Computed values

[DFT-PBE] monoclinic GaAlO3 (C2/m), (100) surface, 5.8 Å film (remark: doubtful: it includes the strain energy of another functional's geometry): surface energy = 0.73 J m⁻²